Relaxed structures from a DFT study of the aqueous oxidation of the Si-Si bond of SiHF-Si on an edge of a ten-atom cage cut from silicon and capped with H, as on a (100) face (a cluster model of silicon) by H2O2 with F⁻; 3 further explicit waters, its parts already together, multistep oxidation

They can include metastable forms and fragments. Learned potentials proposed many of the starting structures.

The reactants' complex (2 F, 23 H, 5 O and 10 Si atoms, charge -1, singlet), relaxed in B3LYP-D4 in a continuum of water:
40
pbc="F F F"
F 1.22 -3.649 0.11
Si 0.838 -2.099 0.639
Si -1.49 -2.08 0.335
Si -2.409 0.056 0.038
Si -1.268 1.197 -1.664
Si -1.589 -0.005 -3.656
Si -0.704 -2.169 -3.427
Si -1.831 -3.255 -1.673
Si 1.599 -1.981 -3
Si 1.942 -0.81 -0.991
Si 1.042 1.335 -1.29
O 0.392 0.141 1.687
O -0.216 -0.135 2.964
F -0.881 2.181 3.697
O -0.838 3.642 1.518
O 1.534 2.887 4.291
O 2.666 1.212 2.488
H 1.396 -2.164 2.006
H -2.183 -2.799 1.444
H -3.816 -0.125 -0.427
H -2.463 0.839 1.296
H -1.832 2.569 -1.824
H -3.043 -0.087 -3.971
H -0.919 0.695 -4.789
H -0.91 -2.925 -4.698
H -1.352 -4.66 -1.556
H -3.283 -3.304 -2.006
H 2.221 -3.333 -2.931
H 2.235 -1.251 -4.133
H 3.404 -0.722 -0.705
H 1.677 1.938 -2.498
H 1.356 2.231 -0.144
H 1.279 0.536 1.95
H -0.537 0.784 3.254
H -0.048 3.341 1.047
H -0.868 3.078 2.335
H 1.721 2.646 5.21
H 0.58 2.63 4.135
H 3.043 1.752 1.777
H 2.333 1.862 3.164

The products' complex (2 F, 23 H, 5 O and 10 Si atoms, charge -1, singlet), relaxed in B3LYP-D4 in a continuum of water:
40
pbc="F F F"
F -1.161 -0.811 1.41
Si 0.366 0.102 1.54
Si -0.809 2.13 1.299
Si -3.037 1.765 0.678
Si -3.111 0.765 -1.442
Si -2.238 2.308 -2.981
Si 0.02 2.72 -2.486
Si 0.196 3.537 -0.291
Si 1.204 0.721 -2.818
Si 0.446 -0.981 -1.383
Si -1.881 -1.224 -1.64
O -0.861 -3.558 1.49
O 0.967 -0.637 0.151
F 1.857 1.029 1.753
O 1.624 -3.972 2.814
O 4.2 -0.322 2.295
O 3.027 -2.464 0.919
H 0.653 -0.616 2.804
H -0.778 2.877 2.595
H -3.747 0.921 1.679
H -3.788 3.052 0.582
H -4.528 0.471 -1.813
H -3.011 3.581 -2.915
H -2.358 1.781 -4.37
H 0.551 3.753 -3.425
H -0.471 4.872 -0.271
H 1.631 3.764 0.039
H 2.664 0.942 -2.614
H 1.003 0.288 -4.231
H 1.087 -2.269 -1.769
H -2.041 -1.659 -3.062
H -2.451 -2.304 -0.793
H 2.574 -3.025 1.586
H -0.984 -2.588 1.457
H 1.869 -4.906 2.913
H 1.67 -3.604 3.711
H 3.916 -1.152 1.85
H 3.424 0.259 2.165
H -0.018 -3.688 1.971
H 2.327 -1.858 0.602

An intermediate (2 F, 23 H, 5 O and 10 Si atoms, charge -1, singlet), relaxed in B3LYP-D4 in a continuum of water:
40
pbc="F F F"
F -0.725 -1.406 -1.565
Si 0.834 -0.92 -0.76
Si -0.352 0.051 1.031
Si -2.396 0.859 0.218
Si -1.995 2.382 -1.526
Si -0.763 4.182 -0.656
Si 1.298 3.419 0.172
Si 0.863 1.868 1.88
Si 2.501 2.444 -1.593
Si 1.294 0.634 -2.467
Si -0.744 1.457 -3.286
O 0.455 -4.619 1.075
O 0.331 -3.85 2.289
F 2.417 -0.581 0.082
O -2.389 -3.103 2.324
O -1.642 -3.633 -0.327
O 2.447 -2.183 2.246
H 1.254 -2.341 -0.84
H -0.605 -0.897 2.154
H -3.273 -0.248 -0.255
H -3.152 1.584 1.282
H -3.293 2.9 -2.054
H -0.537 5.202 -1.72
H -1.529 4.845 0.438
H 2.061 4.58 0.721
H 0.089 2.569 2.947
H 2.143 1.421 2.499
H 2.724 3.487 -2.637
H 3.846 2.017 -1.113
H 2.069 0.032 -3.595
H -1.525 0.391 -3.972
H -0.516 2.538 -4.29
H -0.274 -4.243 0.503
H 1.089 -3.202 2.226
H -2.868 -3.856 2.701
H -1.439 -3.318 2.454
H -1.388 -2.81 -0.798
H -2.104 -3.342 0.489
H 3.259 -2.711 2.264
H 2.535 -1.598 1.458

An intermediate (2 F, 23 H, 5 O and 10 Si atoms, charge -1, singlet), relaxed in B3LYP-D4 in a continuum of water:
40
pbc="F F F"
F -1.913 0.623 1.144
Si -1.34 -0.144 -0.368
Si -1.09 -2.242 0.669
Si -0.518 -1.871 2.914
Si 1.426 -0.559 3.035
Si 3.165 -1.779 2.034
Si 2.657 -2.174 -0.224
Si 0.671 -3.418 -0.342
Si 2.446 -0.095 -1.293
Si 0.668 1.109 -0.348
Si 1.219 1.488 1.901
O -1.687 -1.776 -2.612
O -0.722 -0.837 -2.067
F -0.523 0.764 -3.822
O -2.605 3.223 1.22
O -2.51 2.682 -3.374
O -1.789 4.267 -1.189
H -2.596 0.255 -1.048
H -2.331 -3.071 0.619
H -0.238 -3.161 3.608
H -1.633 -1.214 3.651
H 1.774 -0.304 4.465
H 4.446 -1.025 2.136
H 3.35 -3.074 2.749
H 3.77 -2.95 -0.848
H 0.355 -3.723 -1.768
H 0.891 -4.727 0.337
H 2.274 -0.284 -2.759
H 3.723 0.651 -1.096
H 0.542 2.421 -1.049
H 0.209 2.351 2.571
H 2.53 2.193 1.996
H -1.137 -2.569 -2.746
H -0.594 0.058 -3.055
H -2.392 2.263 1.226
H -3.57 3.268 1.301
H -1.797 2.028 -3.509
H -2.235 3.206 -2.587
H -0.82 4.263 -1.146
H -2.077 3.882 -0.324

An intermediate (2 F, 23 H, 5 O and 10 Si atoms, charge -1, singlet), relaxed in B3LYP-D4 in a continuum of water:
40
pbc="F F F"
F -0.796 -2.582 -2.431
Si -0.932 -1.124 -1.585
Si -0.883 -1.954 0.617
Si -0.051 -0.439 2.205
Si 2.035 0.38 1.514
Si 3.523 -1.431 1.39
Si 2.737 -2.984 -0.187
Si 0.635 -3.747 0.534
Si 2.632 -1.918 -2.279
Si 1.109 -0.129 -2.186
Si 1.945 1.385 -0.603
O -1.541 1.965 -1.473
O -1.338 0.947 -0.474
F -3.511 0.889 0.725
O -4.446 1.813 -1.58
O -1.293 4.075 0.136
O -2.878 3.007 2.079
H -2.197 -0.651 -2.186
H -2.223 -2.461 1.039
H 0.147 -1.18 3.485
H -0.994 0.674 2.485
H 2.541 1.366 2.515
H 4.877 -0.949 0.997
H 3.645 -2.083 2.725
H 3.684 -4.136 -0.259
H 0.137 -4.819 -0.373
H 0.795 -4.349 1.889
H 2.242 -2.897 -3.331
H 3.997 -1.423 -2.617
H 1.032 0.515 -3.53
H 1.18 2.657 -0.559
H 3.344 1.73 -0.993
H -1.4 2.8 -0.937
H -2.243 0.903 0.017
H -3.537 1.985 -1.887
H -4.269 1.447 -0.679
H -0.379 4.108 0.458
H -1.828 3.733 0.901
H -2.346 2.704 2.83
H -3.153 2.17 1.607
